Simulation summary

When a zinc-on-platinum substitution in L1₁-ordered PtCu (1 out of 16) is calculated with PBEsol, the substitution energy is -0.2 eV. We ran PBEsol on a phosphorus-on-tellurium substitution (site 1 of 4) in SnGe4SeTe4 [Cm] (1 out of 12) and found that its substitution energy is 0.6 eV. We ran PBEsol on a germanium-on-silicon substitution in cubic SiP2 (1 out of 8) and found that its substitution energy is 0.7 eV. We ran PBE+D3(BJ) on As substituting for Te (site 2 of 4) in a sheet of BiSbSeTe2 (1 in 8) (remark: doubtful: it includes the strain energy of another functional's geometry) and found that its substitution energy is 1.1 eV. We ran PBEsol+D3(BJ) on Si substituting for P in ZnSnP2 [P-4m2] (1 in 16) (remark: doubtful: it includes the strain energy of another functional's geometry) and found that its substitution energy is 1.3 eV. We ran PBE on Bi substituting for Sn in MgCu4Sn [F-43m] (1 in 4) and found that its substitution energy is 0.6 eV. When a boron-on-silicon substitution (site 1 of 2) in Si3GeO8 [C2] (1 out of 12) is calculated with SevenNet-0 (machine-learned potential), the substitution energy is 3.4 eV. We ran PBEsol on a copper-on-nickel substitution in NiSi2 [Fm-3m] (1 out of 8) and found that its substitution energy is 1.9 eV. We ran PET-OMat-S (machine-learned potential) on an antimony-on-selenium substitution (site 1 of 4) in TaWS2Se2 [P3m1] (1 out of 12) (remark: doubtful: it includes the strain energy of another functional's geometry) and found that its substitution energy is 2.0 eV. When a gold-on-palladium substitution in Pd2Al3 [C2/m] ((11-20)-oriented, in-plane biaxial strain of -1.5%, 1 of 12 sites doped) is calculated with revPBE (remark: doubtful: it includes the strain energy of another functional's geometry), the substitution energy is 0.9 eV. We ran r²SCAN on Ge substituting for Al (next to 3 Al and 11 Li) in Li5Al4 [C2/m] (1 in 32) and found that its substitution energy is -0.4 eV. We ran PBEsol on Sb substituting for As in Cu3AsSe4 [I-42m] (1 in 4) and found that its substitution energy is -0.2 eV. When an aluminum-on-silicon substitution (next to 2 Co and 2 Ni) in CoNi2Si6 [Immm] (1 out of 24) is calculated with MACE-MPA-0 (machine-learned potential), the substitution energy is -0.4 eV. When Hf substituting for Ti (15-fold site) in Ti7Nb3Si6 [P-62m] (1 in 14) is calculated with LAK (remark: doubtful: it includes the strain energy of another functional's geometry), the substitution energy is -0.1 eV. When a cadmium-on-gold substitution in SrAuSi3 [I4mm] (biaxially strained by +0.75% in the ordered crystal's own (001) plane, 1 out of 9) is calculated with optB86b-vdW (remark: doubtful: it includes the strain energy of another functional's geometry), the substitution energy is 1.4 eV. We ran PBE on an oxygen-on-nitrogen substitution (site 4 of 4) in GeSi2N4 [Cc] (1 out of 16) (remark: doubtful: it includes the strain energy of another functional's geometry) and found that its substitution energy is 0.4 eV. We ran PET-OMat-S (machine-learned potential) on a technetium-on-rhenium substitution in ReNCl4 [I4] (1 out of 4) (remark: doubtful: it includes the strain energy of another functional's geometry) and found that its substitution energy is 0.5 eV. When a substitutional arsenic impurity (site 2 of 2) in Te [C2] ((11-20)-oriented, in-plane biaxial strain of +1.5%, 1 of 24 sites doped) is calculated with r2SCAN+rVV10 (remark: doubtful: it includes the strain energy of another functional's geometry), the substitution energy is 0.6 eV. When a manganese-on-molybdenum substitution in W2MoSi6 [C222] (1 out of 4) is calculated with MACE-MPA-0 (machine-learned potential), the substitution energy is 0.6 eV. When Sb substituting for Ti (site 1 of 2) in BaSr2Ti3O9 [P-3m1] (1 in 9) is calculated with r²SCAN, the substitution energy is 6.2 eV. When Nb substituting for Zr in ZrO2 [P42/nmc] (1 in 8) is calculated with SCAN (remark: doubtful: it includes the strain energy of another functional's geometry), the substitution energy is 3.8 eV. When a bromine-on-sulfur substitution (next to 3 Mo) in TaMoS4 [P-6m2] (1 out of 16) is calculated with PBE+D3(BJ), the substitution energy is 0.9 eV. When a hafnium-on-scandium substitution in YScTa2O8 [P2] (1 out of 4) is calculated with PBE, the substitution energy is 1.7 eV. When a tellurium-on-antimony substitution in Al4P2AsSb [R3m] (1 out of 4) is calculated with PBE, the substitution energy is 0.1 eV. We ran r²SCAN on a phosphorus-on-carbon substitution in TaSiC2 [P-4m2] (1 out of 16) (remark: doubtful: it includes the strain energy of another functional's geometry) and found that its substitution energy is -0.3 eV. We ran LDA on a chlorine-on-sulfur substitution (next to 3 W) in WMoS4 [P-6m2] (1 out of 16) (remark: doubtful: it includes the strain energy of another functional's geometry) and found that its substitution energy is 1.3 eV. When a nitrogen-on-oxygen substitution (site 2 of 6) in MgZn5O6 [P3m1] (1 out of 18) is calculated with SevenNet-l3i5 (machine-learned potential), the substitution energy is 4.2 eV. We ran MACE-MPA-0 (machine-learned potential) on a cadmium-on-aluminum substitution in ScAl [R-3m] ((111)-oriented, in-plane biaxial strain of +4.5%, 1 of 16 sites doped) and found that its substitution energy is 0.2 eV. When a sulfur-on-arsenic substitution (site 2 of 2) in Ga2SbAs [Pmm2] (1 out of 6) is calculated with PBE, the substitution energy is 0.2 eV. We ran PET-OMat-S+D3(BJ) (machine-learned potential) on a bromine-on-sulfur substitution in Sb2STe2 [R3m] (1 out of 7) and found that its substitution energy is -0.6 eV. We ran r2SCAN+D3(BJ) on a tin-on-aluminum substitution (5-fold site) in LaAgAl3 [I4mm] (1 out of 27) (remark: doubtful) and found that its substitution energy is 0.0 eV. When an oxygen-on-nitrogen substitution (next to 3 Hf and 3 Ti) in HfZrTiN3 [P3m1] (1 out of 12) is calculated with SevenNet-0 (machine-learned potential), the substitution energy is -1.3 eV.